{"formula": "tetragonal CrTiMoO6", "sg": "P4_2nm", "case": "(110) surface plane, terminated by 3 O over Cr2Ti2Mo2O6, from the bulk band edges", "xc": "r2SCAN+U", "electron affinity (EA) [eV]": 5.35}
{"formula": "monoclinic C9H10AgNO2", "sg": "P2_1", "case": "(011) surface plane, terminated by a half layer of H over H, from the bulk band edges", "xc": "HSE06", "electron affinity (EA) [eV]": 1.04}
{"formula": "monoclinic Ge7Si9", "sg": "Pm", "case": "(210) surface plane, terminated by Ge7Si9 over Ge7Si9, from the bulk band edges", "xc": "r2SCAN", "electron affinity (EA) [eV]": 4.22}
{"formula": "FeVO4·H2O", "sg": "P-1", "case": "(1-10) surface, ending in H (out of H2O) over OH (out of H2O) and O, from the bulk band edges", "xc": "HSE06", "electron affinity (EA) [eV]": 4.58}
{"formula": "cubic boron nitride", "sg": "F-43m", "case": "(110) surface plane, terminated by a half layer of BN over BN, from the bulk band edges", "xc": "HSE06", "electron affinity (EA) [eV]": 1.42, "measured": "BN (cubic, F-43m): electron affinity = -0.3 eV"}
{"formula": "Na2S2O7", "sg": "P-1", "case": "(010) surface, ending in O over O and Na, from the bulk band edges", "xc": "HSE06", "electron affinity (EA) [eV]": 1.56}
{"formula": "tetragonal cadmium germanium nitride", "sg": "I-42d", "case": "(101) surface plane, terminated by a half layer of N over Cd, from the bulk band edges", "xc": "HSE06", "electron affinity (EA) [eV]": 3.56}
{"formula": "triclinic Cu4Ga3AlSe8", "sg": "P1", "case": "(001) surface plane, terminated by Se over Ga, Se, Ga, Se, Cu, Se, Cu, Se and Ga, from the bulk band edges", "xc": "r2SCAN", "electron affinity (EA) [eV]": 4.38}
{"formula": "trigonal LaTiSbO6", "sg": "P312", "case": "(2-1-12) surface plane, terminated by O over 2 O, from the bulk band edges", "xc": "r2SCAN", "electron affinity (EA) [eV]": 4.12}
{"formula": "CdSnSbP", "sg": "Cc", "case": "(110) surface, ending in half a plane of Sb over Cd, Sb and Sn, from the bulk band edges", "xc": "HSE06", "electron affinity (EA) [eV]": 3.83}
{"formula": "BaZn(CO3)2", "sg": "R-3", "case": "(10-14) surface, ending in O over O and CO, from the bulk band edges", "xc": "r2SCAN", "electron affinity (EA) [eV]": 1.81}
{"formula": "triclinic Ca2Co3O8", "sg": "P-1", "case": "(01-1) surface plane, terminated by O over O and CaCo, from the bulk band edges", "xc": "r2SCAN+U", "electron affinity (EA) [eV]": 4.15}
{"formula": "orthorhombic Sc3WO7", "sg": "C222_1", "case": "(001) surface plane, terminated by Sc2O3 over 2 O, from the bulk band edges", "xc": "HSE06", "electron affinity (EA) [eV]": 2.10}
{"formula": "orthorhombic silver gallium oxide", "sg": "Pna2_1", "case": "(010) surface plane, terminated by O over AgGa, from the bulk band edges", "xc": "HSE06", "electron affinity (EA) [eV]": 5.60}
{"formula": "strontium hexaaluminate (SrAl12O19)", "case": "(10-12) surface plane, terminated by a half layer of Al over AlO, from the bulk band edges", "xc": "r2SCAN", "electron affinity (EA) [eV]": 0.82}
{"formula": "Ba2YGaTe5", "sg": "Cmc21", "case": "(010) surface, ending in half a plane of Te over Te, from the bulk band edges", "xc": "HSE06", "electron affinity (EA) [eV]": 4.69}
{"formula": "orthorhombic vanadyl arsenate", "sg": "Pnma", "case": "(100) surface plane, terminated by O over O2As, from the bulk band edges", "xc": "r2SCAN", "electron affinity (EA) [eV]": 6.89}
{"formula": "tetragonal Al2SeS2", "sg": "I4_1md", "case": "(110) surface plane, terminated by Al over a half layer of S and Se, from the bulk band edges", "xc": "r2SCAN+rVV10", "electron affinity (EA) [eV]": 2.89}
{"formula": "Gd(NO3)(OH)2", "sg": "P21", "case": "(10-1) surface, ending in 2 O over H, from the bulk band edges", "xc": "r2SCAN+rVV10", "electron affinity (EA) [eV]": 3.08}
{"formula": "Cu3Nb2O8", "sg": "P-1", "case": "(001) surface, ending in half a plane of Cu over O, from the bulk band edges", "xc": "HSE06", "electron affinity (EA) [eV]": 4.94}
{"formula": "2H-YCuO2", "sg": "P6_3/mmc", "case": "(10-11) surface plane, terminated by a half layer of Y over O, from the bulk band edges", "xc": "HSE06", "electron affinity (EA) [eV]": -0.07}
{"formula": "Sr2PtIrO6", "sg": "C2/m", "case": "(110) surface, ending in Pt over O, from the bulk band edges", "xc": "HSE06", "electron affinity (EA) [eV]": 3.97}
{"formula": "monoclinic lithium cuprate", "sg": "C2/m", "case": "(001) surface plane, terminated by Li over O, from the bulk band edges", "xc": "r2SCAN", "electron affinity (EA) [eV]": 1.68}
{"formula": "Cd3ZnTe4", "sg": "P-43m", "case": "(110) surface, ending in CdZnTe2 over Te, from the bulk band edges", "xc": "HSE06", "electron affinity (EA) [eV]": 4.05}
{"formula": "MgCuP", "sg": "Pnma", "case": "(100) surface, ending in Mg over Cu, from the bulk band edges", "xc": "HSE06", "electron affinity (EA) [eV]": 2.24}
{"formula": "trigonal barium cadmium tantalate", "sg": "P-3m1", "case": "(0001) surface plane, terminated by a half layer of Cd over Ba, from the bulk band edges", "xc": "r2SCAN", "electron affinity (EA) [eV]": 0.06}
{"formula": "monoclinic C16H14CaN2O4", "sg": "C2/c", "case": "(010) surface plane, terminated by 2 H over 2 H and C2N2, from the bulk band edges", "xc": "HSE06", "electron affinity (EA) [eV]": 2.59}
{"formula": "SrSi2B2O8", "sg": "Pnma", "case": "(001) surface, ending in 2 Si over 3 O, from the bulk band edges", "xc": "r2SCAN", "electron affinity (EA) [eV]": 1.60}
{"formula": "hexagonal Na2OsO4", "sg": "P-62m", "case": "(21-30) surface plane, terminated by O over NaO (out of NaO2), O, Na, Os (out of NaOs) and O, from the bulk band edges", "xc": "HSE06", "electron affinity (EA) [eV]": 3.66}
{"formula": "BaHfN2", "sg": "P4/nmm", "case": "(101) surface, ending in Ba over N, from the bulk band edges", "xc": "r2SCAN", "electron affinity (EA) [eV]": 0.98}
{"formula": "Cu2In2Te3S", "sg": "C2", "case": "(20-1) surface, ending in Te over In, Te and In, from the bulk band edges", "xc": "HSE06", "electron affinity (EA) [eV]": 4.17}
{"formula": "rhombohedral Sr6Rh5O15", "sg": "R32", "case": "(10-11) surface plane, terminated by a half layer of O over O, from the bulk band edges", "xc": "HSE06", "electron affinity (EA) [eV]": 4.11}